r2SCAN+rVV10 run on free-standing (001)-cut membrane of rutile-structured TiO2 (P42/mnm) comprising 10 cationic layers, cell: 2×2, cell area: 84 Å², HF uptake: 8 per face per cell (remark: not checked against measurements; these methods wrongly put other TiO2 phases below rutile) finished: energy relative to the bulk rutile (P42/mnm) phase and free HF at 0 K = -273.7 meV per cation